Simulation summary

| crystal | system | functional | remark | result |
|---|---|---|---|---|
| C in fcc Cu at the Σ = 11 symmetric tilt boundary, GB plane (332), rotation axis [1-10] | one solute atom per 1.20 nm² | RPBE | the same calculation in r2SCAN missed its lab check | minimum segregation energy over all sites, relative to an interstitial site in bulk Cu (negative if bound) -0.64 eV |
| C at the Cu(111)/h-BN interface (coherent, 2 BN layers) | substituting on the most open Cu site, one solute atom per 0.66 nm², matched at 1:1 surface cells, rotated by 0°, BN strained by 0.7% and 0.7% | r2SCAN+rVV10 | not checked against measurements; an idealized interface, with no sites tried inside the BN | ΔE_seg from a bulk Cu interstitial site (negative = attractive) 0.37 eV |
| H at the Cu(111)/Al-terminated wurtzite AlN(0001) coincidence interface | one solute atom per 0.72 nm², matched at 13:9 surface cells, rotated by 13.9°, AlN strained by -2.2% and -2.2% | r²SCAN | not checked against measurements; an idealized interface, with no sites tried inside the AlN | minimum segregation energy over all sites, relative to an interstitial site in bulk Cu (negative if bound) -0.34 eV |
| C at the Cu(111)/TiN(111) coincidence interface with Ti-terminated TiN | most stable interstitial site, one solute atom per 0.66 nm², matched at 4:3 surface cells, rotated by 30°, TiN strained by -2.4% and -2.4% | r²SCAN | not checked against measurements; an idealized interface, with no sites tried inside the TiN | ΔE_seg from a bulk Cu interstitial site (negative = attractive) -2.34 eV |
| H at the Cu(111)/TaN(0001) coincidence interface with Ta-terminated WC-type TaN | substituting for Cu 0.2 Å from the interface plane, towards the TaN, one solute atom per 0.66 nm², matched at 4:3 surface cells, rotated by 30°, TaN strained by -0.6% and -0.6% | r²SCAN | not checked against measurements; an idealized interface, with no sites tried inside the TaN; the solute relaxes over 1 Å off that site | ΔE_seg from a bulk Cu interstitial site (negative = attractive) -0.04 eV |
| Cu(111)/double-layer graphene coincidence interface containing N | one solute atom per 0.66 nm², matched at 12:13 surface cells, rotated by 16.1°, graphene strained by -1.5% and -1.5% | r2SCAN+rVV10 | not checked against measurements; an idealized interface, with no sites tried inside the graphene | minimum segregation energy over all sites, relative to an interstitial site in bulk Cu (negative if bound) -0.54 eV |
| N solute at the CSL-matched Cu(111)‖Ru(0001) interface | one solute atom per 0.72 nm², matched at 13:12 surface cells, rotated by 16.1°, Ru strained by -2.7% and -2.7% | RPBE | not checked against measurements; an idealized interface, with no sites tried inside the Ru | minimum segregation energy over all sites, relative to an interstitial site in bulk Cu (negative if bound) -1.75 eV |
| B at the Cu(111)/β-Si3N4(0001) coincidence interface | most stable interstitial site, one solute atom per 0.50 nm², matched at 9:1 surface cells, rotated by 0°, Si3N4 strained by -0.3% and -0.3% | r²SCAN | not checked against measurements; an idealized interface, with no sites tried inside the Si3N4 | ΔE_seg from a bulk Cu interstitial site (negative = attractive) -1.01 eV |